We ran harmonic transition-state theory on r2SCAN+rVV10//rev-vdW-DF2 on NiCl2(ad) → NiCl(ad) + Cl(ad) on Ni/Si-terminated NiSi(111) precovered with N(CH3)2 at 3.5 × 10¹⁴ cm⁻² (simulation cell of 1.16 nm² in the surface plane) (remark: the same calculation in rev-vdW-DF2 missed its lab check on clean surfaces' barriers; the layer rearranges into a higher form than its reference, and a lower one may exist; it may split as it lands) and found that its log10 of the forward rate constant in s⁻¹ at 200 °C is 6.1, its log10 of the forward rate constant in s⁻¹ at 300 °C is 7.2 and its log10 of the forward rate constant in s⁻¹ at 400 °C is 8.0.

We ran r2SCAN on HSE06 geometries on Pt on Si's site in 4H-SiC (space group P63mc) (4H polytype, charge +1, spin 1/2, on the hexagonal site of Si, about Cs symmetry, nucleus: Pt with 4 C at 2.01 to 2.07 Å, part of the defect and with the most spin) (remark: transition-metal guests' couplings missed their lab check; much of the isotropic part may be the PAW potential's error; the orbital term is left out, and may be large; in a test radical the isotropic part was over 25% off the all-electron value) and found that its isotropic ¹⁹⁵Pt hyperfine coupling constant A_iso is -537 MHz.

We ran RPBE//r2SCAN+rVV10 on the reaction O-H* + SiH3(NiPr2) → O-SiH3* + HNiPr2 (first ligand exchange) on hydroxylated wurtzite ZnO(10-10), with 3.0 terminal OH, 3.0 bridging OH and 3.0 H2O per nm² (1.34 nm² cell) (remark: r2SCAN+rVV10 missed its lab check on barriers; a higher saddle may lie on the way; a lower path may exist; the saddle covers only a later part of the step; the saddle covers only part of the step; the saddle may be that of another motion) and found that its reverse barrier (largest rise from a minimum to a saddle) is 0.45 eV.

When N on O's site near the interface of SiO2 on the polar faces of GaN (0.7 Å into the amorphous SiO2 from interface 1, the Ga face, (0001), of GaN against SiO2, at a site bonded to 2 Ga + 1 Si) is calculated with DFT-HSE06 (remark: one site in one model), the integrated spin density in charge state +1 is 0.00 Bohr magnetons, the length of the shortest bond formed by the N atom, with N, in the +1 charge state is 1.643 Å and the Q(N) from IAO analysis, charge state +1 is -0.65 e.

When the reaction SiH2Cl2(g) + H* → SiH2Cl* + HCl(g) (exchange with a surface group; the molecule's Cl atom bonds to the surface group's H atom, and the rest of the molecule stays on the surface) at a surface N atom on H-terminated GaN(000-1) (H-covered to 0.75 monolayer, 1.05 nm² periodic surface cell) is calculated with r2SCAN+rVV10 (remark: the saddle covers only part of the step), the Bader charge on the reacting N atom in the transition state is -1.53 e, the Bader charge on the reacting H atom in the transition state is 0.43 e, the Bader charge on the reacting Si atom in the transition state is 2.90 e and the Bader charge on the reacting Cl atom in the transition state is -0.77 e.

We ran DD-RSH-CAM on a vanadium substitutional on indium in monoclinic ordered In0.125Al0.875N (space group #8) (ordered phase of the alloy) (remark: less sure for a partly filled d or f shell; this method missed its lab check) and found that its (2+/+) defect level above the top of the valence band is 1.35 eV, its (2+/+) defect level below the bottom of the conduction band is 3.86 eV, its (+/0) defect level above the top of the valence band is 2.34 eV and its (+/0) defect level below the bottom of the conduction band is 2.88 eV.

When the band of the antisymmetric C-H stretch of CH3 bonded to C (mixed with the C-H stretch of CH2 bonded to two C; 2 modes per cell) at the reacting site after the step O-H* + Si(nPr)Cl3 → O-Si(nPr)Cl2* + HCl on hydroxylated α-Al2O3(0001) surface with 15.3 bridging OH groups per nm² (lateral cell size 1.4 nm²) is calculated with rev-vdW-DF2 (remark: the product may have lower forms), the avg. bond length (stretching bonds) is 1.104 Å.

We ran RPBE//rev-vdW-DF2 on the reaction Cu(acac)* → Cu(CH3C(O)CHC(CH2)O)* + H* on Al/Cu-terminated θ-CuAl2(101) (acac: acetylacetonate) and found that its intrinsic activation energy of the surface step, from the adsorbed reactant is 1.57 eV.

We ran DFT-r2SCAN on GaSb (F-43m) with a substitutional germanium concentration of 1.1×10²¹ cm⁻³ (6.25% of the antimony sublattice) (ordered neutral dopants, r2SCAN+rVV10 lattice parameters of the pristine host, spin-orbit coupling neglected) (remark: not checked against measurements) and found that its VBM position above EF in the charged, jellium-compensated undoped cell with the same hole count is 0.385 eV.

When an O atom (bonded to 1 In, 1 Ga and 1 Zn; 3.46 Å from the defect) at interstitial H (charge -1; as H on metal; nearest metals Ga at 1.5 Å, In at 2.3 Å, Ga at 3.4 Å, Ga at 3.7 Å and Zn at 3.8 Å) in a-In–Ga–Zn–O with cation ratio In:Ga:Zn = 3:2:1 is calculated with LAK on r2SCAN geometries (remark: such values missed their lab check; a learned potential made the glass; usually not the lowest form at this charge; includes a lasting rearrangement of the glass), the ¹⁷O NMR quadrupolar coupling parameter C_Q is 5.69 MHz.

We ran TASK on r2SCAN geometries on 4H-SiC (P63mc) with Mn on 6.25% of the C sites (3.0×10²¹ cm⁻³) (periodic array of neutral dopants, site beside 4 Si (hexagonal), at the undoped r2SCAN lattice, site symmetry m, no spin-orbit coupling) (remark: not checked against measurements; another form is close in energy, and other methods may prefer it) and found that its calculated centre of gravity of the lowest majority-spin impurity band in the gap above the valence-band edge is 0.23 eV, its calculated minimum energy of the lowest spin-majority impurity band in the band gap, measured from the valence band maximum is -0.03 eV, its calculated maximum energy of the lowest majority-spin defect band in the gap above the valence band edge is 0.54 eV, its filling of the lowest majority-spin dopant-induced band inside the gap is 100 %, its PDOS weight on Mn of the lowest majority-spin in-gap impurity state is 64 % and its weight on atoms neighboring Mn of the lowest majority-spin impurity band in the band gap is 12 %.

When a Ga atom (neighbours O at 1.78, 1.79, 1.83 and 1.93 Å; nearest metal In at 3.02 Å; 2.43 Å from the defect) at interstitial H (charge +1; as a hydroxyl; nearest metals Ga at 2.2 Å, Ga at 2.4 Å, Ga at 2.7 Å, Ga at 2.7 Å and Ga at 2.8 Å) in a-In-Ga-O (cation ratio In:Ga = 1:2) is calculated with LAK ΔSCF on r2SCAN geometries (remark: not checked against measurements; a learned potential made the glass; includes a lasting rearrangement of the glass; without the cell's charged background, about 0.2 eV higher per unit of positive charge), the core-electron binding energy shift ΔCEBE of Ga 2p from the Ga mean in the defect-free film is 0.00 eV.

When the band of the N-H stretch of NH bonded to two Mo and N (one mode per cell) at the reacting site after the step N2H4 → NHNH2* + H* (N2H4 dissociates at a bond to H) on bare Mo(110) (1.1 nm² cell) is calculated with r2SCAN+rVV10 (remark: such values missed their lab check in r2SCAN+rVV10; the product may have lower forms), the harmonic vibrational frequency is 3404 cm-1, the anharmonicity-corrected wavenumber (Morse model) is 3230 cm-1 and the harmonic vibrational frequency upon H-to-D isotopic substitution is 2490 cm-1.

When an ordered monolayer of the alcohol C10H5F17O (R-OH → RO* + H*, R = 1H,1H,2H,2H-perfluorodecyl, H* on a surface anion) on unmodified AlN (10-10) surface (areal density 2.16 nm⁻², 1-molecule supercell) is calculated with optB88-vdW on rev-vdW-DF2 geometries (remark: this kind of calculation missed its lab check; such changes were mostly too negative), the coating-induced vacuum level shift without band bending is -0.39 eV.

We ran DFT-HSE06 on the (Zn(Ga)–Zn(Ga)) defect complex in monoclinic Ga2O3 (most favourable atomic arrangement for each defect charge) (remark: the supercell may bias an open shell's anisotropy; its two charges lie on unlike sites or axes; not checked against measurements) and found that its CTL (0/-1) referenced to the valence band edge, cell volume changed hydrostatically by -1.5% is 1.301 eV, its CTL (0/-1) referenced to the valence band edge, cell volume changed hydrostatically by +1.5% is 1.370 eV, its ε(0/-1) − E_VBM at -2% biaxial (001) strain is 1.109 eV, its ε(0/-1) − E_VBM at +2% biaxial (001) strain is 1.446 eV, its defect level E(0/-1) − Ev, uniaxially stressed along [100] to -1% strain is 1.266 eV and its defect level E(0/-1) − Ev, uniaxially stressed along [100] to +1% strain is 1.403 eV.

When the point defect Ti(Hf) in polar orthorhombic HfO2 (space group #29) (charge +1, spin 1/2, about C1 symmetry, nucleus: O with 2 Hf at 2.13 to 2.26 Å, 1 Ti at 2.14 Å and 1 O at 2.29 Å, with the most spin) is calculated with PBEsol on HSE06 geometries (remark: a lower, rearranged state exists; the electron may be partly the host's own), the isotropic ¹⁷O hyperfine constant A_iso is -32.8 MHz, the anisotropic part b of the ¹⁷O hyperfine interaction (A∥ = a_iso + 2b) is -70.5 MHz, the quadrupolar coupling constant χ of oxygen-17 is -6.25 MHz and the N↑ − N↓ in the atom's Voronoi cell is 0.463 electrons.

When α-Ga2O3 (R-3c) with 1.04 at.% of the O sublattice occupied by F (6.5×10^20 cm^-3) (periodically repeated neutral dopants, lattice constants fixed at the undoped r2SCAN values, no SOC) is calculated with TASK on r2SCAN geometries (remark: not checked against measurements), the electron–dopant scattering potential (rms matrix element × cell volume) for states 0.59 Å⁻¹ apart and 1.04 eV from the band edge is 42 eV Å³.

We ran r2SCAN on HSE06 geometries on the (Ni(i)–B(Si)) defect complex in c-Si (charge 0, spin 1/2, about Cs symmetry, nucleus: Si with 1 B at 2.17 Å, 3 Si at 2.38 to 2.42 Å and 1 Ni at 2.54 Å, 2.54 Å from the atom with the most spin) (remark: another electronic state than HSE06's; the isotropic part lacks core polarization) and found that its A_iso(²⁹Si) is -10.6 MHz and its silicon-29 dipolar hyperfine coupling constant (A∥ − A_iso)/2 is -3.01 MHz.

When SiH adsorbed on Rh(100) is calculated with RPBE//rev-vdW-DF2 (remark: the same calculation in rev-vdW-DF2 missed its lab check), the formation energy referenced to gas-phase SiH4 and H2 is -2.11 eV.

We ran RPBE//rev-vdW-DF2 on SiH3SiH2/Si-terminated NbSi2(10-12) with an Br precoverage of 6.5 nm⁻² (simulation cell of 1.53 nm² in the surface plane) (remark: the same calculation in rev-vdW-DF2 missed its lab check on clean surfaces; the surface itself rearranges; the layer rearranges into a higher form than its reference, and a lower one may exist; an adsorbed state may be short-lived) and found that its formation energy referenced to gas-phase SiH4 and H2 is 0.63 eV.

When an O atom (neighbours Ga at 1.87 Å (which has 4 O), Ga at 1.94 Å (3 O), In at 2.21 Å (6 O); 3.27 Å from the defect) at an O vacancy (charge 0; the missing O was bonded to 2 In and 2 Ga; nearest metals Ga at 1.5 Å, Ga at 1.7 Å, In at 2.5 Å, In at 2.7 Å and In at 3.6 Å) in amorphous In-Ga oxide (In:Ga = 3:1) is calculated with DFT-r2SCAN (remark: not checked against measurements; a learned potential made the glass; with the core hole its sign may differ), the initial-state O 1s core-level binding energy shift relative to the O average in the defect-free film is 0.15 eV and the ΔEB(O 1s, initial state) with respect to the same site in the defect-free cell is -0.28 eV.

When the point defect O(i) in ordered Hf0.5Zr0.5O2 (space group #7) (spin-polarized, total moment 0 μB at charge state +2 and 1 μB at charge state +1, not the lowest-energy structure but a metastable one at charge state +2) is calculated with DFT-HSE06 (remark: one charge is never the lowest (negative U)), the mass-weighted structural difference ΔQ = (Σ mi ΔR_i²)^½ between charge states +2 and +1 is 5.47 amu^½ Å and the maximum atomic displacement between charge states +2 and +1 is 0.67 Å.

When Co(CO)4* → Co(CO)3* + CO* on N(CH3)2-precovered (2.6 nm⁻²) Co/Si-terminated CoSi(100) (simulation cell of 1.17 nm² in the surface plane) is calculated with RPBE//rev-vdW-DF2 (remark: the barrier may be too high, as the path starts above the reactants' lowest state; the saddle is mainly another motion than the bond's breaking; the clean surface's value is doubtful), the change in transition-state energy from the clean surface, with both energies relative to the gas is 1.15 eV.

When adsorbed CH2CNH on Al-terminated NiAl(100) is calculated with r2SCAN+rVV10//rev-vdW-DF2 (remark: the same calculation in rev-vdW-DF2 missed its lab check on binding energies), the Gibbs free energy change on adsorption (harmonic) at 200 °C and 10 Pa is -2.24 eV, the Gibbs free energy change on adsorption (harmonic) at 300 °C and 10 Pa is -1.95 eV and the Gibbs free energy change on adsorption (harmonic) at 400 °C and 10 Pa is -1.67 eV.

We ran r2SCAN ΔSCF on r2SCAN+rVV10 geometries on a C atom (in C5HF4O2; bonded to 2 C and O, and to Ti of the surface) of reacted hexafluoroacetylacetone (enol) (split into C5HF4O2 (on Ti), 2 × F (on Ti) and H (on Ti)) on uncovered (0001) face of titanium (surface coverage 0.84 nm⁻²) (remark: not checked against measurements; other products may be lower) and found that its core-level C 1s binding-energy shift (relative to C bonded to O and 2 C in gaseous Hhfac, 1.23, 1.43 and 1.54 Å from its heavy neighbours, after adding the adsorbate-free surface's work function) is -3.43 eV, its initial-state part of the C 1s shift (relative to C bonded to O and 2 C in gaseous Hhfac, 1.23, 1.43 and 1.54 Å from its heavy neighbours, after adding the adsorbate-free surface's work function) is -0.73 eV and its final-state (screening) part of the C 1s shift (relative to C bonded to O and 2 C in gaseous Hhfac, 1.23, 1.43 and 1.54 Å from its heavy neighbours, after adding the adsorbate-free surface's work function) is -2.70 eV.

When CaTiO3 (perovskite, 8 f.u.) with Er-for-Ti substitution (×2) and O vacancy (×1) (lowest-energy configuration found, zero stress, space group P1) is calculated with r2SCAN+rVV10 (remark: not checked against measurements), the Ti effective coordination number is 5, the maximum Ti displacement from the ideal position is 0.30 Å, the avg. bond distance for Er is 2.189 Å, the minimum bond length around Er is 2.119 Å, the Er effective coordination number is 5.8 and the maximum Er displacement from the ideal position is 0.25 Å.

When interstitial H in amorphous In-Ga-Zn oxide (In:Ga:Zn = 5:1:6) (162-atom sample no. 2, Fermi level at the conduction band minimum, against ½H2) is calculated with HSE06 (relaxed in HSE06) (remark: a learned potential made the glass; not checked against measurements; includes a lasting rearrangement of the glass), the lowest formation energy over all sites for a hydroxyl next to two trapped electrons at charge -1 is -0.14 eV.

We ran DFT-r2SCAN on Sb at the Σ5 (001) twist grain boundary in fcc Cu (one solute atom per 0.64 nm²) (remark: only its sign was checked against measurements) and found that its free-surface minus interface segregation energy per solute atom (Rice-Wang, negative = embrittling), with the most stable site on either fracture surface is -1.26 eV and its ΔW_sep per unit area with the solute on its preferred fracture surface, at the most stable site is -0.32 J/m².

When a free-standing 0.56 nm thick (100) film of PdSi (space group Pnma) (8 atomic layers, both faces Si-terminated and cut 0.97 Å above the next Pd layer, 300 K, current along [001]) is calculated with PBEsol + non-self-consistent spin-orbit coupling on rescaled r2SCAN geometries (remark: not checked against measurements), the conductance per unit width in the ballistic limit (Fermi energy shifted by -0.2 eV) is 4.10 G₀/nm, the conductance per unit width in the ballistic limit (Fermi energy shifted by -0.1 eV) is 3.55 G₀/nm, the conductance per unit width in the ballistic limit (Fermi energy shifted by +0.1 eV) is 1.94 G₀/nm and the conductance per unit width in the ballistic limit (Fermi energy shifted by +0.2 eV) is 2.09 G₀/nm.

When the point defect O(i) in cubic CdTe (in the most stable geometry along its diffusion pathway) is calculated with DFT-PBEsol (remark: a rival form or path lies close; not checked against measurements), the Ω_rel at q = 0 is 13.8 Å^3.

When interstitial Ru in amorphous Hf2Si2O5N2 (charge q = +1, average of all cells) is calculated with r2SCAN+rVV10 on r2SCAN geometries (remark: not checked against measurements; a learned potential made the glass; a lower path may be missing; an electronic state is unsure), the Em for migration 10 Å away from the lowest-energy site is 2.30 eV.

When the band of the Hf-O stretch of O bonded to Hf and In (mixed with the In-O stretch of O bonded to Hf and In; one mode per cell) at the reacting site after the step O-H* + O-HfCl3* → (O)2HfCl2* + HCl (earlier: HfCl4 binds at O-H and loses Cl as HCl) on amorphous InGaZnO4 with 6.9 OH per nm² (1.2 nm² cell) is calculated with r2SCAN+rVV10 (remark: not checked against measurements; one small patch, and a learned potential made the glass; the product may have lower forms), the IR intensity per cell with the field normal to the surface is 130 km/mol.